First-principles data

compound  symmetry  method  unscreened plasma energy of free electrons [eV]  least unscreened plasma energy over polarisations [eV]  lowest plasmon [eV]  plasmonic quality −ε1/ε2 at 633 nm  sunlight absorbed by an opaque piece [%]  daylight through a 10 nm film [%]
tetragonal HfTiZn2  #123  DFT (r2SCAN)  4.56  3.59  14.73  0.06  44  28
Sr2Pd3Ge4Si  P-4m2  DFT (r2SCAN)  4.34  2.33  13.27  0.50  38  36